[PBE+D3(BJ)] Ge2N2O (space group Imm2): ΔHf = -0.5 eV per atom
[r2SCAN] hafnium silicon telluride (space group P4/nmm): D(E) averaged from about 0.2 eV below to about 0.2 eV above EF = 0.159 states/eV per atom
[MACE-MPA-0 (machine-learned potential)] Fe3 Ge1 Sn1 (space group R3m), -0.75% isotropic strain within the (0001) plane: average volume per atom = 15 Å^3/atom
[PBEsol] ordered Zr0.5Ti0.5O2 (space group Pmma), -4.5% biaxial strain parallel to (001), zero out-of-plane strain: minimum optical phonon frequency ω_min at the Γ point (imaginary modes negative) = -184.2 cm⁻¹, mean high-frequency relative permittivity = 5.437, static refractive index n(0) averaged over directions = 2.332; vs lab value: Zr0.5Ti0.5O2 (Pbcn): refractive index = 2.2 (film, at 500 nm)
[LDA+U] Pb2SnTiO6 (space group P4mm): hole conductivity effective mass (directional harmonic mean) = 0.668 mₑ
[PBE+U] F7 Fe4 O1 (space group Pc): magnetic moment = 0.0 Bohr magnetons per atom
[r2SCAN] CdZnSSe (space group R3m), +1% biaxial strain in the (0001) plane: minimum optical phonon frequency ω_min at the Γ point (imaginary modes negative) = 47.61 cm⁻¹
[PBEsol] Bi1 Na1 O6 Sn1 Ti1 (space group R3), under uniaxial strain of -3% in the [11-20] direction: c-axis length = 13.98 Å, ρ = 6.770 g cm⁻³, ⟨dNN⟩ = 2.035 Å, shortest bond length from Sn to its first coordination sphere = 2.016 Å, distance from tin to the furthest atom in its first coordination sphere = 2.140 Å, mean transverse normal strain = 1.098 %